Computed values

GGA-PBEsol gives the band of the bend of CH bonded to two C and Hf (mixed with the C-C stretch of CH bonded to two C and Hf; the 3rd highest in wavenumber of 6 such; 2 modes per cell) at the reacting site before the step O-H* + (O)2Hf(C5H5)(NMe2)* → (O)3Hf(C5H5)* + HNMe2 (earlier: HfCp(NMe2)3 binds at O-H and loses NMe2 as HNMe2, then the grafted group loses NMe2 as HNMe2 to another O-H) on amorphous SiO$_2$ with 4.1 OH/nm² (1.5 nm² cell) (remark: such values missed their lab check in r2SCAN+rVV10; one small patch, and a learned potential made the glass) a harmonic vibrational frequency (intensity-weighted average) of 1047 cm-1.
GGA-PBEsol predicts that B on P's site in zinc-blende AlP in F-43m (neutral, 2 unpaired electrons) (remark: rough, as its electronic state depends on the k-points) has a nearest-neighbor B–Al distance of 2.14 Å, a radial force constant of the shortest B–Al pair of 7.0 eV/Å², a distance between B and its 2nd closest neighboring Al atom of 2.15 Å, a radial B–Al force constant k$_r$ (2nd closest neighbouring Al atom) of 4.9 eV/Å², a B–Al distance (3rd to 4th nearest Al atoms) of 2.19 Å and a B–Al stretching force constant for the 3rd to 4th nearest Al atoms of 4.1 eV/Å².
r²SCAN on HSE06 geometries predicts that a potassium dopant on an aluminum site in AlN (charge +1, spin 3/2, about C3v symmetry, nucleus: Al with 4 N at 1.88 to 1.90 Å, 3.25 Å from the atom with the most spin, mean of 3 alike) (remark: a state with opposed spins is lower; the ground state is unsure; the isotropic part lacks core polarization) has an isotropic component of the aluminum-27 hyperfine interaction of 0.40 MHz and a ²⁷Al anisotropic hyperfine constant b (A∥ = a + 2b) of 0.27 MHz.
rev-vdW-DF2 gives the band of the rock of CH3 bonded to N (the 3rd highest in wavenumber of 3 such; 2 modes per cell) at the reacting site before the step O-H* + O-SiMe2(NMe2)* → (O)2SiMe2* + HNMe2 (earlier: SiMe2(NMe2)2 binds at O-H and loses NMe2 as HNMe2) on hydroxylated (0001) surface of α-Al$_2$O$_3$ at a bridging OH coverage of 15.3 nm⁻² (1.4 nm² cell) (remark: not checked against measurements) an integrated IR absorption intensity per cell, polarised along the surface normal of 0.0 km/mol.